crystal & system & theory & remark & log10 of the net rate per site in s⁻¹, ignoring competing reactions (150 °C) & log10 of the net rate per site in s⁻¹, ignoring competing reactions (250 °C) & log10 of the net rate per site in s⁻¹, ignoring competing reactions (350 °C) \\
\hline
amorphous HfO2 surface with an OH density of 6.7 nm⁻² & reaction [C7H7N]H* + Hf(NMe2)4 → [C7H7N]Hf(NMe2)3* + HNMe2 (Hf(NMe2)4 = tetrakis(dimethylamido)hafnium) at a full inhibitor layer of p-toluidine (bound by toluidine + OH* → C7H8N* + H2O; 4.2 per nm²), less one molecule per cell,, supercell area 1.19 nm², p_gas = 10 Pa & transition-state theory on ωB97M-V//r²SCAN+rVV10 & not checked against measurements; an unconfirmed saddle; one patch of a glass that a learned potential made; other bonds change too; with estimated vibrations & -17.6 & -15.4 & -13.9 \\